Calculated properties

## RbVF3 (Pm-3m)
r2SCAN+U results
vibrational free energy at 50 K: 42 meV/atom
vibrational free energy at 100 K: 39 meV/atom
vibrational free energy at 200 K: 24 meV/atom
vibrational free energy at 298 K: -1 meV/atom
vibrational free energy at 600 K: -117 meV/atom
vibrational free energy at 1000 K: -330 meV/atom

## InNbO4 (Pnc2)
r2SCAN meta-GGA results
rms displacement of O along the a axis at 298 K: 0.077 Å
RMS atomic displacement (O, b axis, 298 K): 0.080 Å
square root of the c-axis mean-square displacement (MSD) of O at 298 K: 0.080 Å